Simulation summary

RhAl (rhodium aluminide) (space group Pm-3m), tin impurity atoms dissolved, chemical-potential range limited by precipitation of the pure elements or by vacancies forming spontaneously, without other compounds as competing phases by r²SCAN (remark: this method missed its lab check) => equilibrium E_a for Al-vacancy-assisted diffusion from the ground-state site, Rh-rich 1.93 eV, equilibrium activation energy for diffusion by the Al vacancy mechanism, relative to its most stable site (Al-rich limit) 3.71 eV
NbAl3 (niobium trialuminide) (space group I4/mmm), tantalum impurity atoms dissolved, chemical-potential range limited by precipitation of the pure elements or by vacancies forming spontaneously, without other compounds as competing phases by PBEsol on r²SCAN geometries (remark: the same calculation in r2SCAN missed its lab check; this route is in doubt) => equilibrium E_a for Al-vacancy-assisted diffusion from the ground-state site, Nb-rich 2.97 eV, equilibrium activation energy for diffusion by the Al vacancy mechanism, relative to its most stable site (Al-rich limit) 5.80 eV